Calculated properties

formula; symmetry; case; method; remark; Voronoi atomic spin population ρ [electrons]
diamond cubic Si; Fd-3m, no. 227; defect pair of substitutional carbon and a fluorine interstitial, charge 0, spin 1/2, about Cs symmetry, nucleus: Si with 4 Si at 2.35 to 2.41 Å, 4.17 Å from the atom with the most spin, mean of 2 alike; PBEsol on HSE06 geometries; "this charge is never the stable one; probably depends on the cell's size"; 0.006